Simulation summary

When BaMg₂NiH₈ [P3̄m1, #164] (wavelength: 633, thickness: 10) is calculated with PBEsol, the least plasma energy over polarisations is 1.91 eV, the width of the clear window above the lowest plasmon is 0.00 eV, the reflectance at 633 nm is 32 %, the plasmonic quality −ε1/ε2 at 633 nm is 0.03, the lightness L* is 59 and the redness a* is 1. We ran r²SCAN+rVV10 on LaSbO2I2 [Cm] and found that its net moment is 0.0 μB/atom. We ran r²SCAN on Ba₂GaTaO₆ [Fm3̄m, #225] and found that its density is 7.88 g/cm³, its energy above competing phases is -13 meV/atom and its cohesive energy is 6.20 eV/atom. We ran r²SCAN on MoPdPt [Imm2, #44] and found that its energy of formation is -0.3 eV/atom. We ran QSGW on PdAsP [C2, #5] and found that its calculated band gap is 0.8 eV. Experimentally, PdAsP (phase not stated) has a band gap of 0.45 eV. We ran PBEsol on a (2 0 1)-oriented Nb₆GaTe surface [Pm3̄, #200] and found that its surface energy is 2.2 J/m2. We ran PBE, averaged at 300 K on Na2Ge2AsP [R3m] and found that its mean hole mass is 0.42 mₑ. When Cs₄UO₅ [I4, #79] (temperature: 300) is calculated with Boltzmann equation in PET-OMat, on a structure that the potential relaxed and DFT didn't, the mean lattice thermal conductivity at 300 K by the Boltzmann equation in a learned potential is 1.04 W/(m K), the lattice thermal conductivity in its best direction at 300 K by the Boltzmann equation in a learned potential is 1.09 W/(m K), the lattice thermal conductivity in its worst direction at 300 K by the Boltzmann equation in a learned potential is 0.93 W/(m K), the ratio of the best direction's lattice thermal conductivity to the worst's at 300 K by the Boltzmann equation in a learned potential is 1.18, the mean lattice thermal conductivity with one isotope of each element at 300 K by the Boltzmann equation in a learned potential is 1.04 W/(m K) and the mean width of the phonons, as a share of their frequency, at 300 K by the Boltzmann equation in a learned potential is 5.4 %.